Simulation summary

PET-OMAD-S (machine-learned potential) run on triclinic Zn4Si3GeO12 in P-1, under 10 GPa pressure finished: volume = 8.3 Å³/atom
HSE06 run on tetragonal Al5Cu2Ni2Rh in P4mm, ε_biax = +1% in the (001) plane finished: density of states within about 0.2 eV of the Fermi level = 0.268 states/eV per atom
sX-LDA run on rhombohedral LaLiSe2 in R-3m finished: volume = 24.6 Å³/atom
HSE06 run on orthorhombic SrMgF4 (strontium magnesium fluoride) in Cmcm finished: calculated smallest direct gap = 8.623 eV
HSE06+D3(BJ) run on monoclinic C7H4Br2Se in P21/m finished: calculated band gap = 1.74 eV
HSE06+D3 run on monoclinic C8H18As2O4 in C2/m, under 2 GPa pressure finished: calculated smallest direct gap = 5.508 eV, hole mass (harmonic mean over directions) = 4.077 m_e
r²SCAN run on cubic Ag7Ir in Fm-3m, under 9 GPa pressure finished: density of states within about 0.2 eV of the Fermi level = 0.363 states/eV per atom
PET-OMat-S (machine-learned potential) run on tetragonal GaAlAu10Sr2 in P-4m2, uniaxial strain ∥ [001]: -3% finished: energy relative to the unstrained cell = 6.751 meV/atom, uniaxial stress, positive in tension = -3.567 GPa
GGA-PBEsol run on CoNi5 in P2/m finished: density of states within about 0.2 eV of the Fermi level = 1.375 states/eV per atom, spin polarisation near the Fermi level = -76.27 %, largest spin moment on one atom = 1.691 μB
r²SCAN run on KLiSeO4 in Imm2, F-43m order finished: volume = 18.4 Å³/atom
mBEEF run on tetragonal InIr4Sr2Ge3 in P-4m2 finished: density of states within about 0.2 eV of the Fermi level = 0.432 states/eV per atom
HSE06 run on orthorhombic Al5Cu6Nb in Cmmm finished: volume = 13.7 Å³/atom
GGA-PBEsol run on tetragonal Sr2IrO4 (distrontium iridium tetroxide) in P4/mmm (remark: doubtful: the gap is so narrow that the bands may be inverted) finished: hole mass (harmonic mean over directions) = 0.587 m_e
r²SCAN run on tetragonal V2AuCuAg4Te8 in I-4m2 finished: formation energy = -0.23 eV/atom
SevenNet-0 (machine-learned potential) run on orthorhombic ZnCoSc in Imma, ε_biax = +2% in the (100) plane finished: energy relative to the unstrained cell = 5.154 meV/atom, mean in-plane stress, positive in tension = 2.713 GPa
PET-OMat-S (machine-learned potential) run on monoclinic Ni4AuCo3 in Cm finished: lowest optical phonon at the zone centre (negative if imaginary) = 73.74 cm⁻¹